monoclinic Bi3Sb3O3AsS5 (Cm) (pair in the far arrangement) was studied in r2SCAN+D4 (remark: doubtful: the cells may differ in a second way, such as a distortion that only some of them made, so their differences needn't come from the stated change), where its E(pair) − E(isolated defects) equals 1.057 eV.
Within HSE06 hybrid DFT, orthorhombic YTiCu5Pd (Pmm2) is found to have a calculated band gap E_g of 0.00 eV.
monoclinic Hf2Pt2Se3Te5 (Cm) was studied in MS-PBEl (remark: doubtful: it includes the strain energy of another functional's geometry), where its ΔE_f equals -0.65 eV atom⁻¹.
Within r2SCAN+SOC, a neutral Ta interstitial (Ta_i) in hexagonal TaNbInC (P-6m2) (32-atom cell, chemical potentials of the pure elements) (remark: doubtful: it includes the strain energy of another functional's geometry) is found to have a defect formation enthalpy ΔH_f of 6.65 eV.
SrPdSi3 (Fmm2) was studied in HSE06 hybrid DFT, where its calculated band gap E_g equals 0.00 eV.
A neutral Ag-on-Ni antisite (Ag_Ni) (6-fold site) in tetragonal AgNi5Se8 (I-4m2) (28-atom cell, chemical potentials of the pure elements) was studied in r2SCAN+rVV10, where its defect formation enthalpy ΔH_f equals 1.62 eV.
In experiments on undoped YN (Fm-3m), the band gap is 1.5 eV. Sr substituting for Y in rock-salt YN (Fm-3m) (12.5% Sr) was studied in HSE06 hybrid DFT, where its calculated largest gap near E_F equals 1.134 eV and its calculated energy separation between the highest filled and lowest empty states equals 0.000 eV.
Within r2SCAN meta-GGA, a neutral Ce vacancy in CeCr2CSi2 (P4/mmm) (24-atom cell) is found to have an average DOS within approximately ±0.4 eV of the Fermi level of 0.858 states/eV per atom.
The (110) surface of Sr3BeN2O (P4/mmm) (5.3 Å film) was studied in HSE06 hybrid DFT, where its calculated band gap E_g equals 1.61 eV.
tetragonal RaSr2F6 (I4/mmm) was studied in r2SCAN+rVV10 (remark: doubtful), where its hole effective mass (harmonic mean over directions) equals 3.341 m_0.
Within MACE-MPA-0 (machine-learned potential), the (100) surface of BaMgO2 (P4/nmm) (11.8 Å film) is found to have a surface energy γ of 0.83 J/m^2.
A substitutional Li impurity at the Nb site (Li_Nb) in trigonal Mg3Nb6O11 (P-3m1) (1 out of 12) was studied in r2SCAN meta-GGA, where its ΔE_sub equals 1.31 eV.
A sheet of WMoSSe3 (P21/m) (1 layer) was studied in r2SCAN+D3(BJ)-ATM, where its ΔE_f equals -0.71 eV atom⁻¹.
A sheet of Mn2CoO6 (C2/m) (1 layer) was studied in rVV10 (remark: not the ground state), where its average DOS within approximately ±0.2 eV of the Fermi level equals 0.523 states/eV per atom, its spin polarisation near the Fermi level equals -27.36 % and its highest spin magnetic moment among all atomic sites equals 2.549 μB.
Within PBEsol+DMFT, Mg2Rh6C (Fm-3m) is found to have a highest long-lived on-site d-electron moment in the paramagnetic (PM) phase of 0.078 μB, a largest instantaneous d-shell magnetic moment of 1.233 μB and a quasiparticle mass enhancement of 1.167.
Within HSE06 hybrid DFT, a sheet of SrPb2O2Cl2 (C2/m) (3 layers) is found to have an electron affinity (EA) of 3.00 eV.
monoclinic Sc2Nb2Fe2Si3Ge (Cm) was studied in r2SCAN meta-GGA, where its ΔE_f equals -0.52 eV atom⁻¹.
Within HSE06 hybrid DFT, monoclinic Sc2Zr2Se5S (Pm) is found to have a calculated band gap E_g of 0.00 eV.
The (10-11) surface of ZrGe2O6 (P-31m) (12.4 Å film) was studied in HSEsol (remark: doubtful: it includes the strain energy of another functional's geometry), where its surface energy γ equals 1.28 J/m^2.
A substitutional S impurity at the O site (S_O) (site 1 of 2) in rhombohedral CaNi4O8 (R-3m) (1 out of 16) was studied in DFT (PBEsol), where its ΔE_sub equals 1.08 eV.
cubic CoCu2 (Fm-3m) was studied in DFT (PBEsol), where its calculated band gap E_g equals 0.00 eV.
A substitutional K impurity at the Sr site (K_Sr) (next to 12 Al, 3 Ca and 1 Sr) in rhombohedral Sr3CaAl8 (R3m) (1 out of 12) was studied in HISS, where its average DOS within approximately ±0.4 eV of the Fermi level equals 0.436 states/eV per atom.
A two-dimensional structure of trigonal P2WO8 (P-3m1) (number of layers: 1) was studied in r2SCAN+rVV10, where its VBM depth below vacuum equals 10.06 eV.
Within PET-MAD-S 1.6 (machine-learned potential), the (010) surface of Sc3InGaN5 (Imm2) (9.0 Å film) is found to have a surface energy γ of 1.18 J/m^2.